Relaxed structures from a DFT study of RhCl(CO) adsorbed on Rh(211) precovered with 15.0 O per nm²

They can include metastable forms and reference structures, such as a clean host or a free molecule. Learned potentials proposed many of the starting structures, and made any amorphous part.

A slab (CClO17Rh73), relaxed in rev-vdW-DF2 with the first 36 atoms held:
92
Lattice="10.4379 0 0 -2.0876 10.227 0 0 0 25" pbc="T T F"
Rh 9.394 0.852 6
Rh 7.307 2.557 6
Rh 5.219 4.261 6
Rh 3.131 5.966 6
Rh 1.044 7.67 6
Rh -1.044 9.375 6
Rh 3.479 0 6.778
Rh 1.392 1.704 6.778
Rh -0.696 3.409 6.778
Rh 7.654 5.114 6.778
Rh 5.567 6.818 6.778
Rh 3.479 8.523 6.778
Rh 5.915 0.852 7.556
Rh 3.827 2.557 7.556
Rh 1.74 4.261 7.556
Rh -0.348 5.966 7.556
Rh 8.002 7.67 7.556
Rh 5.915 9.375 7.556
Rh 0 0 8.334
Rh 8.35 1.704 8.334
Rh 6.263 3.409 8.334
Rh 4.175 5.114 8.334
Rh 2.088 6.818 8.334
Rh 0 8.523 8.334
Rh 2.436 0.852 9.112
Rh 0.348 2.557 9.112
Rh 8.698 4.261 9.112
Rh 6.611 5.966 9.112
Rh 4.523 7.67 9.112
Rh 2.436 9.375 9.112
Rh 6.959 0 9.89
Rh 4.871 1.704 9.89
Rh 2.783 3.409 9.89
Rh 0.696 5.114 9.89
Rh -1.392 6.818 9.89
Rh 6.959 8.523 9.89
Rh 1.044 7.683 10.627
Rh 9.392 0.842 10.668
Rh 7.306 2.559 10.667
Rh 5.217 4.263 10.689
Rh 3.131 5.953 10.658
Rh -1.039 9.39 10.663
Rh 3.478 0 11.435
Rh 1.374 1.703 11.449
Rh 3.5 8.512 11.446
Rh -0.693 3.406 11.459
Rh 7.65 5.115 11.459
Rh 5.563 6.805 11.451
Rh -0.354 5.976 12.147
Rh 5.893 0.835 12.169
Rh 3.829 2.531 12.188
Rh 1.727 4.266 12.191
Rh 8.016 7.656 12.151
Rh 5.906 9.356 12.19
Rh 2.073 6.795 12.915
Rh 8.41 1.629 13.027
Rh 6.27 3.305 13.002
Rh 4.063 5.159 13.021
Rh -0.025 8.472 12.989
Rh 8.28 10.196 13.056
Rh 0.387 2.624 13.812
Rh 4.534 7.702 13.812
Rh 2.512 0.952 13.909
Rh 6.805 6.164 13.864
Rh 8.939 4.497 13.953
Rh 2.508 9.49 13.951
O 7.731 2.987 14.269
O 5.556 4.648 14.297
O 1.347 7.937 14.331
O -0.786 9.664 14.362
Rh 7.072 0.041 14.701
O 9.094 0.492 14.707
Rh 2.769 3.455 14.658
Rh 6.91 8.613 14.702
Rh 5.02 1.827 14.881
Rh 0.912 5.265 14.861
O 3.168 5.396 14.961
Rh -1.2 7.06 15.208
O 3.773 0.395 15.33
O 1.589 2.025 15.269
O -0.275 3.795 15.293
O 8.03 5.58 15.325
O 5.692 7.008 15.327
O 3.796 8.832 15.274
O 6.572 1.462 15.859
O 4.137 3.203 16.098
O 8.182 8.352 16.077
Rh 4.88 5.05 16.186
O 0.301 6.487 16.157
C 6.338 4.61 17.257
O 7.169 4.31 17.98
Cl 3.789 5.829 18.015

A slab (CClO17Rh73, net moment 1.4 μB), relaxed in rev-vdW-DF2 with the first 36 atoms held:
92
Lattice="10.4379 0 0 -2.0876 10.227 0 0 0 25" pbc="T T F"
Rh 9.394 0.852 6
Rh 7.307 2.557 6
Rh 5.219 4.261 6
Rh 3.131 5.966 6
Rh 1.044 7.67 6
Rh -1.044 9.375 6
Rh 3.479 0 6.778
Rh 1.392 1.704 6.778
Rh -0.696 3.409 6.778
Rh 7.654 5.114 6.778
Rh 5.567 6.818 6.778
Rh 3.479 8.523 6.778
Rh 5.915 0.852 7.556
Rh 3.827 2.557 7.556
Rh 1.74 4.261 7.556
Rh -0.348 5.966 7.556
Rh 8.002 7.67 7.556
Rh 5.915 9.375 7.556
Rh 0 0 8.334
Rh 8.35 1.704 8.334
Rh 6.263 3.409 8.334
Rh 4.175 5.114 8.334
Rh 2.088 6.818 8.334
Rh 0 8.523 8.334
Rh 2.436 0.852 9.112
Rh 0.348 2.557 9.112
Rh 8.698 4.261 9.112
Rh 6.611 5.966 9.112
Rh 4.523 7.67 9.112
Rh 2.436 9.375 9.112
Rh 6.959 0 9.89
Rh 4.871 1.704 9.89
Rh 2.783 3.409 9.89
Rh 0.696 5.114 9.89
Rh -1.392 6.818 9.89
Rh 6.959 8.523 9.89
Rh 7.312 2.539 10.646
Rh 3.146 5.949 10.632
Rh 9.406 0.849 10.66
Rh 5.235 4.249 10.67
Rh 1.05 7.641 10.666
Rh -1.043 9.366 10.683
Rh 7.656 5.103 11.43
Rh 5.558 6.825 11.418
Rh 3.466 8.522 11.449
Rh 1.392 10.217 11.405
Rh 1.385 1.707 11.461
Rh -0.688 3.413 11.455
Rh 5.912 0.828 12.206
Rh 3.817 2.536 12.163
Rh 1.752 4.257 12.154
Rh -0.375 5.944 12.226
Rh 7.962 7.69 12.179
Rh 5.902 9.368 12.209
Rh 8.451 1.72 12.991
Rh 6.308 3.28 13.004
Rh 4.137 5.056 12.953
Rh 2.042 6.769 12.976
Rh 0.025 8.474 12.967
Rh -2.005 10.16 13.096
Rh 2.526 0.915 13.666
Rh 2.382 9.447 13.787
Rh 8.749 4.286 13.897
Rh 6.562 6.014 13.885
Rh 4.519 7.809 13.898
Rh 0.872 2.91 14.144
O 10.01 1.421 14.237
O 5.409 4.426 14.296
O 3.334 6.191 14.428
O 7.376 2.46 14.506
Rh 8.841 6.965 14.603
Rh 6.846 8.824 14.764
Rh 6.657 0.578 14.892
O 0.24 7.816 14.87
Rh 0.506 5.679 14.983
O 3.683 9.042 15.175
O 3.23 0.133 15.341
O -0.324 3.977 15.301
O 7.846 5.421 15.251
O 5.787 7.241 15.256
Rh 2.772 4.486 15.486
O 8.261 0.05 15.739
Rh 3.927 1.952 15.82
O 2.011 2.719 15.82
Rh -0.599 9.453 15.856
O 8.274 8.248 16.017
O 5.579 1.244 16.289
O 4.268 3.687 16.418
O 1.713 5.7 16.403
C 0.634 0.576 16.818
O 0.078 1.286 17.518
Cl 0.283 8.67 17.832

A slab (CClO17Rh73), relaxed in rev-vdW-DF2 with the first 36 atoms held:
92
Lattice="10.4379 0 0 -2.0876 10.227 0 0 0 25" pbc="T T F"
Rh 9.394 0.852 6
Rh 7.307 2.557 6
Rh 5.219 4.261 6
Rh 3.131 5.966 6
Rh 1.044 7.67 6
Rh -1.044 9.375 6
Rh 3.479 0 6.778
Rh 1.392 1.704 6.778
Rh -0.696 3.409 6.778
Rh 7.654 5.114 6.778
Rh 5.567 6.818 6.778
Rh 3.479 8.523 6.778
Rh 5.915 0.852 7.556
Rh 3.827 2.557 7.556
Rh 1.74 4.261 7.556
Rh -0.348 5.966 7.556
Rh 8.002 7.67 7.556
Rh 5.915 9.375 7.556
Rh 0 0 8.334
Rh 8.35 1.704 8.334
Rh 6.263 3.409 8.334
Rh 4.175 5.114 8.334
Rh 2.088 6.818 8.334
Rh 0 8.523 8.334
Rh 2.436 0.852 9.112
Rh 0.348 2.557 9.112
Rh 8.698 4.261 9.112
Rh 6.611 5.966 9.112
Rh 4.523 7.67 9.112
Rh 2.436 9.375 9.112
Rh 6.959 0 9.89
Rh 4.871 1.704 9.89
Rh 2.783 3.409 9.89
Rh 0.696 5.114 9.89
Rh -1.392 6.818 9.89
Rh 6.959 8.523 9.89
Rh 7.298 2.571 10.626
Rh 1.04 7.686 10.626
Rh 9.403 0.841 10.685
Rh 5.201 4.267 10.696
Rh 3.127 5.955 10.654
Rh -1.054 9.39 10.678
Rh 3.477 -0.001 11.422
Rh -0.684 3.416 11.433
Rh 1.368 1.691 11.461
Rh 7.649 5.114 11.472
Rh 5.556 6.809 11.468
Rh 3.508 8.515 11.456
Rh 5.898 0.844 12.149
Rh 3.81 2.513 12.206
Rh 1.722 4.262 12.195
Rh -0.358 5.977 12.155
Rh 8.002 7.687 12.177
Rh 5.901 9.379 12.182
Rh 8.362 1.689 12.929
Rh 2.074 6.795 12.915
Rh -0.01 8.497 12.945
Rh 6.251 3.299 12.983
Rh 4.046 5.175 13.028
Rh 8.19 10.186 13.205
Rh 0.336 2.566 13.815
Rh 2.456 0.864 13.893
Rh 8.915 4.479 13.93
Rh 6.808 6.234 13.918
Rh 4.623 7.729 13.858
Rh 2.574 9.538 13.925
O 5.58 4.681 14.239
O 7.699 2.976 14.274
O 1.409 8.013 14.264
O -0.908 9.326 14.508
Rh 7.167 0.11 14.625
Rh 2.728 3.408 14.642
Rh 0.814 5.242 14.724
Rh 5.016 1.822 14.893
O 3.164 5.331 14.934
O 9.202 0.101 14.954
Rh -1.413 7.384 15.117
O 1.558 1.964 15.248
O 3.767 0.383 15.3
O -0.328 3.747 15.285
O 8.095 5.636 15.286
O 3.839 8.872 15.259
O 5.592 6.851 15.488
Rh 6.653 8.567 15.531
O 6.572 1.45 15.848
O 0.208 6.639 15.798
O 4.09 3.145 16.103
Rh 4.867 4.982 16.151
O 8.02 7.974 16.619
C 6.333 4.548 17.219
O 7.169 4.249 17.936
Cl 3.734 5.656 18.006

A slab (CClO17Rh73), relaxed in rev-vdW-DF2 with the first 36 atoms held:
92
Lattice="10.4379 0 0 -2.0876 10.227 0 0 0 25" pbc="T T F"
Rh 9.394 0.852 6
Rh 7.307 2.557 6
Rh 5.219 4.261 6
Rh 3.131 5.966 6
Rh 1.044 7.67 6
Rh -1.044 9.375 6
Rh 3.479 0 6.778
Rh 1.392 1.704 6.778
Rh -0.696 3.409 6.778
Rh 7.654 5.114 6.778
Rh 5.567 6.818 6.778
Rh 3.479 8.523 6.778
Rh 5.915 0.852 7.556
Rh 3.827 2.557 7.556
Rh 1.74 4.261 7.556
Rh -0.348 5.966 7.556
Rh 8.002 7.67 7.556
Rh 5.915 9.375 7.556
Rh 0 0 8.334
Rh 8.35 1.704 8.334
Rh 6.263 3.409 8.334
Rh 4.175 5.114 8.334
Rh 2.088 6.818 8.334
Rh 0 8.523 8.334
Rh 2.436 0.852 9.112
Rh 0.348 2.557 9.112
Rh 8.698 4.261 9.112
Rh 6.611 5.966 9.112
Rh 4.523 7.67 9.112
Rh 2.436 9.375 9.112
Rh 6.959 0 9.89
Rh 4.871 1.704 9.89
Rh 2.783 3.409 9.89
Rh 0.696 5.114 9.89
Rh -1.392 6.818 9.89
Rh 6.959 8.523 9.89
Rh 3.149 5.965 10.635
Rh 1.048 7.669 10.636
Rh 9.393 0.85 10.664
Rh 7.295 2.544 10.687
Rh 5.217 4.253 10.68
Rh -1.039 9.38 10.666
Rh 3.465 -0.001 11.434
Rh 1.39 1.7 11.441
Rh 9.732 3.408 11.421
Rh 7.651 5.103 11.435
Rh 5.574 6.812 11.432
Rh 3.471 8.537 11.43
Rh 5.893 0.826 12.192
Rh 3.803 2.531 12.191
Rh 1.736 4.243 12.17
Rh -0.336 5.965 12.188
Rh 8 7.682 12.175
Rh 5.907 9.354 12.198
Rh 2.057 6.804 12.906
Rh 8.312 1.622 13.049
Rh 4.117 5.072 13.035
Rh 0.029 8.498 12.955
Rh -2.047 10.137 13.003
Rh 6.19 3.322 13.121
Rh 2.429 0.846 13.813
Rh 2.448 9.389 13.809
Rh 0.393 2.696 13.896
Rh 8.759 4.372 13.865
Rh 6.717 6.102 13.893
Rh 4.621 7.771 13.909
O 9.741 1.133 14.335
O 3.313 6.345 14.336
O 7.609 2.873 14.4
O 5.481 4.646 14.382
Rh 4.842 1.726 14.685
Rh 0.771 5.288 14.71
Rh -1.25 6.888 14.672
Rh 7.006 0.057 14.79
O 0.462 7.867 14.829
Rh 7.147 8.683 14.832
Rh 2.839 3.568 14.861
O 1.696 2.057 15.216
O 3.671 8.852 15.246
O 3.525 0.132 15.313
O -0.405 3.837 15.283
O 7.98 5.504 15.285
O 5.906 7.224 15.29
O 6.273 1.4 15.883
O 4.295 3.062 15.92
O 2.077 4.898 15.973
Rh -0.23 9.381 16.024
O 6.369 9.966 15.956
O 8.61 8.185 16.082
C 1.129 0.446 17.174
Cl 0.73 8.288 17.796
O 0.671 1.159 17.937

A slab (CClO17Rh73), relaxed in rev-vdW-DF2 with the first 36 atoms held:
92
Lattice="10.4379 0 0 -2.0876 10.227 0 0 0 25" pbc="T T F"
Rh 9.394 0.852 6
Rh 7.307 2.557 6
Rh 5.219 4.261 6
Rh 3.131 5.966 6
Rh 1.044 7.67 6
Rh -1.044 9.375 6
Rh 3.479 0 6.778
Rh 1.392 1.704 6.778
Rh -0.696 3.409 6.778
Rh 7.654 5.114 6.778
Rh 5.567 6.818 6.778
Rh 3.479 8.523 6.778
Rh 5.915 0.852 7.556
Rh 3.827 2.557 7.556
Rh 1.74 4.261 7.556
Rh -0.348 5.966 7.556
Rh 8.002 7.67 7.556
Rh 5.915 9.375 7.556
Rh 0 0 8.334
Rh 8.35 1.704 8.334
Rh 6.263 3.409 8.334
Rh 4.175 5.114 8.334
Rh 2.088 6.818 8.334
Rh 0 8.523 8.334
Rh 2.436 0.852 9.112
Rh 0.348 2.557 9.112
Rh 8.698 4.261 9.112
Rh 6.611 5.966 9.112
Rh 4.523 7.67 9.112
Rh 2.436 9.375 9.112
Rh 6.959 0 9.89
Rh 4.871 1.704 9.89
Rh 2.783 3.409 9.89
Rh 0.696 5.114 9.89
Rh -1.392 6.818 9.89
Rh 6.959 8.523 9.89
Rh 5.229 4.255 10.647
Rh 3.143 5.955 10.643
Rh 9.379 0.847 10.66
Rh 7.298 2.549 10.686
Rh 1.044 7.666 10.656
Rh -1.039 9.371 10.675
Rh 1.377 1.697 11.418
Rh 9.734 3.4 11.433
Rh 7.657 5.112 11.442
Rh 5.568 6.827 11.438
Rh 3.476 8.515 11.407
Rh 1.385 10.219 11.435
Rh 5.91 0.842 12.182
Rh 3.817 2.53 12.166
Rh 1.741 4.264 12.207
Rh -0.353 5.979 12.181
Rh 8.016 7.67 12.214
Rh 5.898 9.35 12.199
Rh 2.124 6.802 12.94
Rh 4.137 5.082 12.952
Rh 0.051 8.531 12.996
Rh 8.367 10.12 13.009
Rh 8.295 1.603 13.119
Rh 6.202 3.374 13.06
Rh 2.487 9.407 13.733
Rh 2.411 0.865 13.79
Rh 0.381 2.598 13.846
Rh 4.52 7.71 13.802
Rh 8.822 4.435 13.915
Rh 6.723 6.101 13.905
O 9.711 1.068 14.388
O 7.6 2.957 14.366
O 5.436 4.67 14.36
Rh 2.781 3.449 14.601
Rh 6.928 0.002 14.69
Rh 0.841 5.147 14.715
Rh 4.898 1.824 14.816
O 2.46 6.244 14.841
Rh 7.103 8.61 14.842
O 0.342 8.336 14.926
O 3.732 0.319 15.128
Rh -1.109 7.001 15.083
O 1.634 1.95 15.235
O 5.781 7.215 15.217
O -0.371 3.746 15.273
O 8 5.571 15.306
O 3.445 8.643 15.321
O 6.37 1.385 15.872
O 4.103 3.192 15.872
O 6.237 9.9 15.925
O 8.424 8.298 16.122
Rh 1.85 7.603 16.211
O 0.323 6.256 16.313
C 2.944 6.891 17.54
Cl 1.065 9.098 17.769
O 3.593 6.451 18.368

A slab (O16Rh72), relaxed in rev-vdW-DF2 with the first 36 atoms held:
88
Lattice="10.4379 0 0 -2.0876 10.227 0 0 0 25" pbc="T T F"
Rh 9.394 0.852 6
Rh 7.307 2.557 6
Rh 5.219 4.261 6
Rh 3.131 5.966 6
Rh 1.044 7.67 6
Rh -1.044 9.375 6
Rh 3.479 0 6.778
Rh 1.392 1.704 6.778
Rh -0.696 3.409 6.778
Rh 7.654 5.114 6.778
Rh 5.567 6.818 6.778
Rh 3.479 8.523 6.778
Rh 5.915 0.852 7.556
Rh 3.827 2.557 7.556
Rh 1.74 4.261 7.556
Rh -0.348 5.966 7.556
Rh 8.002 7.67 7.556
Rh 5.915 9.375 7.556
Rh 0 0 8.334
Rh 8.35 1.704 8.334
Rh 6.263 3.409 8.334
Rh 4.175 5.114 8.334
Rh 2.088 6.818 8.334
Rh 0 8.523 8.334
Rh 2.436 0.852 9.112
Rh 0.348 2.557 9.112
Rh 8.698 4.261 9.112
Rh 6.611 5.966 9.112
Rh 4.523 7.67 9.112
Rh 2.436 9.375 9.112
Rh 6.959 0 9.89
Rh 4.871 1.704 9.89
Rh 2.783 3.409 9.89
Rh 0.696 5.114 9.89
Rh -1.392 6.818 9.89
Rh 6.959 8.523 9.89
Rh 3.144 5.96 10.631
Rh 1.044 7.681 10.646
Rh -1.049 9.394 10.644
Rh 9.373 0.851 10.651
Rh 7.295 2.551 10.684
Rh 5.214 4.256 10.691
Rh 3.476 0.005 11.427
Rh 1.383 1.699 11.424
Rh 9.732 3.398 11.43
Rh 7.661 5.111 11.447
Rh 5.578 6.81 11.435
Rh 3.482 8.519 11.43
Rh 5.893 0.816 12.213
Rh 3.823 2.529 12.173
Rh 1.732 4.249 12.186
Rh -0.343 5.979 12.162
Rh 8.015 7.683 12.19
Rh 5.889 9.34 12.203
Rh 2.07 6.821 12.903
Rh -0.003 8.534 12.913
Rh 8.36 10.151 12.996
Rh 8.311 1.63 13.059
Rh 6.236 3.373 13.057
Rh 4.098 5.103 13.052
Rh 2.446 0.833 13.82
Rh 0.431 2.619 13.852
Rh 6.812 6.121 13.893
Rh 4.561 7.681 13.867
Rh 2.426 9.349 13.886
Rh 8.932 4.471 13.965
O 7.681 2.997 14.334
O 5.531 4.679 14.341
O 9.708 1.11 14.363
O 2.926 6.01 14.528
Rh 2.823 3.396 14.625
Rh 4.96 1.819 14.81
Rh 1.047 5.193 14.753
O 0.421 8.467 14.762
Rh 7.158 8.605 14.827
Rh 4.892 10.206 14.752
Rh -0.909 7.068 15.059
O 3.763 0.366 15.223
O 1.654 1.932 15.25
O 5.883 7.201 15.245
O -0.236 3.805 15.288
O 8.127 5.651 15.297
O 3.684 8.754 15.271
O 6.447 1.415 15.868
O 4.193 3.204 15.857
O 6.346 9.922 15.924
O 8.563 8.383 16.034
O 0.382 6.243 16.176
